DFT results

- bare tungsten(110), reaction Hf(OtBu)4 → C16H35HfO4* + H* (by C-H scission; Hf(OtBu)4 = tetrakis(tert-butoxo)hafnium) at a full inhibitor layer of butylphosphonic acid (bound by BuPO3H2 → PC4H10O3* + ½ H2; 5.4 per nm²), supercell area 1.48 nm², p_gas = 10 Pa: transition-state theory on optB88-vdW//r²SCAN+rVV10 (remark: not checked against measurements; a surface atom is drawn up, over an unknown barrier; from a constrained structure, not a true saddle; with estimated vibrations) log10 of the rate constant from the adsorbed state in s⁻¹ at 250 °C -64.9
- a-HfO2 slab with 6.7 surface OH per nm², reaction O-H* + Hf(MeCp)2Me(OMe) → O-Hf(MeCp)2Me* + MeOH (Hf(MeCp)2Me(OMe) = methoxo(methyl)bis(methylcyclopentadienyl)hafnium) at a full inhibitor layer of acetylacetone (enol) (bound by Hacac + OH* → C5H7O2* + H2O; 3.3 per nm²), supercell area 1.19 nm², p_gas = 10 Pa: transition-state theory on ωB97M-V//r²SCAN+rVV10 (remark: not checked against measurements; a higher saddle may lie on the way; a lower path may exist; a spectator ligand has slipped on or left its metal; a surface atom is drawn up, over an unknown barrier; an unconfirmed saddle; one patch of a glass that a learned potential made; with estimated vibrations) log10 of the rate constant from the adsorbed state in s⁻¹ at 250 °C -23.4
- methylated amorphous SiO2 (a model of SiOCH), with 2.8 Si-CH3 and 1.4 OH per nm², reaction Ru(acac)2(CO)2 → Ru(acac)2(CO)* + CO (Ru(acac)2(CO)2 = bis(acetylacetonato)dicarbonylruthenium), 1.45 nm² cell, gas at 10 Pa: transition-state theory on ωB97M-V//r²SCAN+rVV10 (remark: r2SCAN+rVV10 missed its lab check on sticking probabilities; one patch of a glass that a learned potential made; the slab may have a lower form; with estimated vibrations) log10 of the rate constant from the adsorbed state in s⁻¹ at 250 °C -0.9
- native cobalt oxide, modelled as wurtzite CoO(0001) with 5.7 bridging OH/nm², reaction [C5H7O2]* + Ru(tmm)(CO)3 → [C5H7O2]Ru(tmm)(CO)2* + CO (Ru(tmm)(CO)3 = tricarbonyl(trimethylenemethane)ruthenium) at a full inhibitor layer of acetylacetone (enol) (bound by Hacac + OH* → C5H7O2* + H2O; 2.8 per nm²), less one molecule per cell,, supercell area 1.40 nm², p_gas = 10 Pa: transition-state theory on optB88-vdW//r²SCAN+rVV10 (remark: not checked against measurements; a higher saddle may lie on the way; this method nearly closes the oxide's gap; with estimated vibrations) log10 of the rate constant from the adsorbed state in s⁻¹ at 250 °C -11.7
- OH/NH-covered β-Si3N4(0001), with 6.0 OH nm⁻² and 6.0 NH nm⁻², reaction O-[C4H12NSi]* + Ru(EtCp)2 → O-Ru(EtCp)* + [C4H12NSi]EtCp (Ru(EtCp)2 = bis(ethylcyclopentadienyl)ruthenium) at a full inhibitor layer of bis(dimethylamino)dimethylsilane (bound by SiMe2(NMe2)2 + H* → SiC4H12N* + C2H7N; 2.0 per nm²), less one molecule per cell,, supercell area 1.50 nm², p_gas = 10 Pa: transition-state theory on optB88-vdW//r²SCAN+rVV10 (remark: not checked against measurements; from a constrained structure, not a true saddle; the slab has a lower form; with estimated vibrations) log10 of the rate constant from the adsorbed state in s⁻¹ at 250 °C -46.3
- bare molybdenum(110), reaction Mo(NtBu)2(NMe2)2 → Mo(NtBu)2(NMe2)* + NMe2* (Mo(NtBu)2(NMe2)2 = bis(tert-butylimido)bis(dimethylamido)molybdenum) at a full inhibitor layer of aniline (bound by aniline → C6H6N* + ½ H2; 2.6 per nm²), supercell area 1.54 nm², p_gas = 10 Pa: transition-state theory on optB88-vdW//r²SCAN+rVV10 (remark: not checked against measurements; from a constrained structure, not a true saddle; with estimated vibrations) log10 of the rate constant from the adsorbed state in s⁻¹ at 250 °C -22.2
- a-Al2O3 slab with 7.2 surface OH per nm², reaction O-H* + Ru(EtCp)2 → O-Ru(EtCp)* + EtCpH (Ru(EtCp)2 = bis(ethylcyclopentadienyl)ruthenium) at a full inhibitor layer of acetylacetone (enol) (bound by Hacac + OH* → C5H7O2* + H2O; 3.6 per nm²), supercell area 1.11 nm², p_gas = 10 Pa: transition-state theory on HSE06-D3(BJ)//r²SCAN+rVV10 (remark: not checked against measurements; crowded by its periodic images; from a constrained structure, not a true saddle; one patch of a glass that a learned potential made; the slab has a lower form; with estimated vibrations) log10 of the rate constant from the adsorbed state in s⁻¹ at 250 °C -36.9
- clean TiN(100), reaction Ru(chd)(CO)3 → C9H7O3Ru* + H* (by C-H scission, on the surface's metal atoms; Ru(chd)(CO)3 = tricarbonyl(1,3-cyclohexadiene)ruthenium) at a full inhibitor layer of butylphosphonic acid (bound by BuPO3H2 → PC4H10O3* + ½ H2; 5.6 per nm²), supercell area 1.78 nm², p_gas = 10 Pa: transition-state theory on rev-vdW-DF2//r²SCAN+rVV10 (remark: not checked against measurements; a surface atom is drawn up, over an unknown barrier; from a constrained structure, not a true saddle; its electronic state is in doubt; with estimated vibrations) log10 of the rate constant from the adsorbed state in s⁻¹ at 250 °C -82.0